DFT results

* monoclinic Cd6 S2 Se3 Te1 [Cm]: PBE enthalpy of formation -0.47 eV per atom
* rhombohedral In2 N1 Sb1 [R3m]: LDA enthalpy of formation 0.19 eV per atom
* monoclinic Hf1 Mo2 N3 [C2/m], C2/m atomic arrangement with 50% mixed pairs: WC (remark: doubtful: it includes the strain energy of another functional's geometry) enthalpy of formation -0.91 eV per atom
* InNaO [P4/mmm]: PBEsol enthalpy of formation -0.96 eV per atom
* WS3 [P4/nmm]: PET-OMat-S (machine-learned potential) (remark: doubtful: it includes the strain energy of another functional's geometry) enthalpy of formation -0.07 eV per atom
* tetragonal Ga1 Lu1 O3 [I4/mcm]: SevenNet-0 (machine-learned potential) enthalpy of formation -2.61 eV per atom
* trigonal Au6 Bi1 In2 Pd1 [P3m1]: r2SCAN (remark: doubtful: it includes the strain energy of another functional's geometry) enthalpy of formation -0.07 eV per atom
* orthorhombic Al2 Ba1 Hf1 O6 [Imm2]: PBEsol (remark: doubtful: it includes the strain energy of another functional's geometry) enthalpy of formation -3.04 eV per atom
* tetragonal Cu1 O1 Rb1 [I4/mmm]: LAK (remark: doubtful: it includes the strain energy of another functional's geometry) enthalpy of formation -1.19 eV per atom
* trigonal Br2 Cl1 Cu1 Li2 [P3m1]: PBE+D3(BJ) enthalpy of formation -1.27 eV per atom
* tetragonal C2 N3 Ti5 [I4/mmm]: PBE enthalpy of formation -1.46 eV per atom
* InGa3B2N6 [P3m1]: PBE (remark: doubtful: it includes the strain energy of another functional's geometry) enthalpy of formation -0.16 eV per atom